crystal  symmetry  system  functional  ²⁷Al C_Q [MHz]  asymmetry parameter of the electric-field-gradient (EFG) tensor  local spin population from Voronoi analysis [electrons]  s contribution to the site's PAW-sphere spin magnetisation [electrons]  l = 1 component of the spin population in the atom's PAW sphere [electrons]  d-projected spin magnetization within the atom's PAW sphere [electrons]
α-Al2O3  R-3c  As on O's site, charge 0, spin 1/2, about C2 symmetry, nucleus: Al with 5 O at 1.76 to 2.17 Å and 1 As at 2.15 Å, 2.15 Å from the atom with the most spin, mean of 2 alike  DFT-HSE06  -18.8  0.31  0.004  -0.003  -0.003  0.001